Simulation summary

r2SCAN meta-GGA gives tetragonal HfTiS4 (hafnium titanium sulfide) in I-4m2 (+1% biaxial strain in the (100) plane) a strain-induced change in total energy of 1.481 meV per atom and a mean in-plane stress (negative in compression) of 1.225 GPa.
GGA-PBEsol gives tetragonal BaSnPb2O6 (barium tin lead oxide) in P4/mmm a calculated density of 8.242 g/cm3, an average distance from each atom to its closest neighbor of 2.299 Å, an a of 4.260 Å, a lattice constant c of 8.508 Å and an average distance from the Pb site to its 6 nearest neighbors of 2.129 Å.
GLLB-SC predicts that a 2D form of GeS (-2.4% biaxial strain in its plane) has a hole effective mass m_h* harmonically averaged over directions of 0.696 m_0.
DFT-LDA predicts that trigonal PbZnSSe in P3m1 has a hole effective mass m_h* harmonically averaged over directions of 0.514 m_0.
PET-MAD-S 1.6 (machine-learned potential) predicts that orthorhombic NbMo3C2N2 in Pmm2 has a formation enthalpy of -0.54 eV per atom.
GGA-PBE gives monoclinic Pb4S3Se in P2/c an energy relative to the ordered I4/mmm structure of -2.950 meV per atom.
GGA-PBEsol predicts that orthorhombic EuZnSi (europium zinc silicide) in Immm (-1.6% biaxial strain in the (100) plane) has a net magnetic moment μ of 2.32 μB/atom.
GGA-PBE gives tetragonal CuO (copper oxide) in P42/mmc an a of 2.949 Å, a lattice constant c of 5.151 Å, a calculated density of 5.898 g/cm3, an average distance from each atom to its closest neighbor of 1.958 Å, a shortest O–neighbor distance in the first coordination shell of 1.958 Å and a longest O bond length in the first coordination shell of 1.958 Å. Experiment gives CuO (tenorite, C2/c) a density of 6.509 g/cm³ (X-ray).
GGA-PBE predicts that hcp Mg (+0.75% uniaxial strain along [11-20]) has a density of states N(E) averaged over approximately E_F ± 0.2 eV of 0.426 states/eV per atom.
PET-OMat-S (machine-learned potential) predicts that fcc Ti (+3% biaxial strain in the (110) plane) has a strain-induced change in total energy of 12.05 meV per atom and a mean in-plane stress (negative in compression) of 3.956 GPa.
GGA-PBE predicts that orthorhombic Co-Ag-Sn compound Co3Ag3Sn2 in Pmm2 (-2% biaxial strain in the (100) plane) has a longest Sn bond length in the first coordination shell of 3.006 Å and a relative change in the (100) interplanar spacing of 1.958 %.
HSEsol gives Ga2Al3As5 in I-4m2 (+1.6% biaxial strain in the (001) plane) a calculated bandgap of 1.47 eV.
GLLB-SC gives a 2D form of InI (indium iodide) (+1% uniaxial strain in its plane, at right angles to a shortest lattice vector, other dimensions held) (remark: doubtful) an average electron effective mass of 0.26 m_0.
r²SCAN+D3(BJ) gives trigonal PtSSe in P-3m1 (P-3m1 order with 12% unlike pairs) a calculated bandgap of 0.00 eV.
GGA-PBEsol predicts that Ag2SeP in R-3m (at 2.5 GPa) has a V/N of 17.9 Å3/atom.
HSE06 hybrid DFT predicts that orthorhombic Hf2ZrTiO8 (hafnium zirconium titanium oxide) in Pmm2 has a calculated minimum direct energy gap of 3.875 eV.
rSCAN gives Ta2NbGe3 in P-3m1 a V/N of 18.0 Å3/atom.
MACE-MPA-0 (machine-learned potential) predicts that trigonal InGaAsSb in P3m1 (-3.6% biaxial strain in the (0001) plane) has a strain-induced change in total energy of 22.94 meV per atom and a mean in-plane stress (negative in compression) of -3.424 GPa.
GGA-PBE gives trigonal Cd3Be3SSe5 in P3m1 (remark: without LO-TO splitting) a highest phonon wavenumber at q = 0 (without LO–TO splitting) of 583 1/cm.
PBE+D3(BJ) gives monoclinic WMo3Se3S3Te2 in Pm (+4.5% biaxial strain in the (001) plane, other dimensions held) a calculated bandgap of 0.00 eV.
r²SCAN+rVV10 gives tetragonal BaHfFe2Si2 (barium hafnium iron silicide) in P4mm (-1.6% biaxial strain in the (100) plane) a density of states N(E) averaged over approximately E_F ± 0.2 eV of 0.662 states/eV per atom.
GGA-PBE gives TiTa in P-3m1 a density of states N(E) averaged over approximately E_F ± 0.2 eV of 1.462 states/eV per atom and a mean Fermi speed of 2.906 10⁵ m/s.
WC predicts that hexagonal close-packed Ir (-1.5% biaxial strain in the (11-20) plane) has a density of states N(E) averaged over approximately E_F ± 0.2 eV of 1.186 states/eV per atom.
GGA-PBE gives a 2D form of AgInI2 (silver indium iodide) a conduction band minimum below the vacuum level of 3.47 eV.